First-principles data

crystal	space group	case	theory	max. power factor/τ (T = 300 K) [×10¹⁰ W/(m K² s)]	max. power factor/τ (T = 600 K) [×10¹⁰ W/(m K² s)]	max. power factor/τ (T = 900 K) [×10¹⁰ W/(m K² s)]
Sn3O4	P42/mbc	holes	HSE06 + SOC	14	30	39